{"compound": "W2MoC3", "space_group": "No. 187", "system": "phosphorus replacing carbon (next to 3 Mo and 3 W), P doping level: 8.33%", "method": "r2SCAN", "electronic DOS in a window of about ±0.4 eV centered on the Fermi energy [states/eV per atom]": 0.159}
{"compound": "Ce2LaO3", "space_group": "No. 164", "method": "PBEsol", "cell parameter a [Å]": 3.512, "lattice constant c [Å]": 8.641}